Simulation summary

We ran DFT (r2SCAN) on an O atom (neighbours In at 2.13 Å (which has 5 O), In at 2.17 Å (3 O), In at 2.24 Å (5 O), In at 2.62 Å (6 O); 2.59 Å from the defect) at an O vacancy holding one H (charge 0; as H on metal; the missing O was bonded to 2 In and 1 Zn; nearest metals Zn at 1.9 Å, In at 2.2 Å, In at 2.2 Å, In at 3.2 Å and Zn at 3.2 Å) in InGaZnO4 in a low-density amorphous state at 5.53 g/cm³ (remark: a learned potential made the glass; it may ionize in a larger cell; this form is never the stable one in HSE06) and found that its atomic s spin population ρs in the PAW sphere is 0.006 electrons and its p component of the local spin magnetization in the PAW sphere is 0.050 electrons.